InGaZnO$_{4}$ (P2/m), Co at the Ga position (Co$_{\mathrm{Ga}}$), with its cations ordered, net spin 3 μB at charge +1 and 4 μB at charge 0 by DD-r2SCAN (remark: the spin is unsure; such barriers missed their lab check, and real ones can be far lower) -> classical electron capture barrier at charge +1 from the configuration coordinate diagram 1.14 eV
CH$_{3}$C(CH)C(CH$_{2}$)CH$_{2}$(ads) → CH$_{3}$C(C)C(CH$_{2}$)CH$_{2}$(ads) + H(ads) on the Ru(10$\bar{1}$5) surface by harmonic transition-state theory on RPBE//rev-vdW-DF2 -> log10(k$_{1}$/s⁻¹), forward step, T = 200 °C 10.8, log10(k$_{1}$/s⁻¹), forward step, T = 300 °C 11.3, log10(k$_{1}$/s⁻¹), forward step, T = 400 °C 11.6, log10(k$_{rev}$/s⁻¹) at 300 °C, per site at unit coverages 5.6